Calculated properties

r2SCAN+rVV10 run on (0001) surface of β-Si3N4 covered with NH2 (6.0 nm⁻²) and NH (6.0 nm⁻²), reaction N-H* + Cu(hfac)(vtms) → N-Cu(vtms)* + Hhfac (first ligand exchange; vtms = vinyltrimethylsilane), simulation cell of area 1.50 nm² finished: computed energy gap of the unreacted thin slab including surface states = 3.70 eV, computed thin-slab band gap with surface states for the product surface after any gaseous product has desorbed = 2.21 eV
HSE06-D3(BJ)//r2SCAN+rVV10 run on hydroxylated MgO(111) with 13.1 bridging OH per nm², etch step *Mg + *OH + HF(g) + H2O(g) → *Mg-F + H2O(g) + H2O(g) (HF turning OH into H2O, with H2O as the proton's relay), in-plane cell area of 0.91 nm² finished: computed E_gap (thin slab, incl. surface states, before reaction) = 3.84 eV, E_HOMO (slab, before reaction, vs. vacuum) = -4.51 eV, lowest unoccupied level of the slab relative to the vacuum level before reaction = -0.67 eV, computed E_LUMO − E_HOMO of the reacted thin slab (surface states counted, any gas product removed) = 3.88 eV, highest occupied energy level of the slab relative to vacuum after the reaction step and removal of any gaseous product = -4.82 eV, E_LUMO − E_vac of the slab (after the step, any gaseous product desorbed) = -0.94 eV